crystal; symmetry; system; theory; result
triclinic Cs6NaPb5Br18 (cesium sodium lead bromide); P-1; (010) face; r²SCAN+rVV10; work function 6.1 eV
trigonal TlCrTeO6; P-31c; -; DFT-r2SCAN; formation energy -1.4 eV per atom
trigonal Pt-Cu compound Pt2Cu; P-3m1; -; DFT-r2SCAN; volume 14 Å³ per atom
monoclinic TlBiMoO5 (thallium bismuth molybdenum oxide); C2/m; -; DFT-r2SCAN; "density 6.86 g/cm³; energy above competing phases 43 meV/atom; cohesive energy 4.70 eV/atom"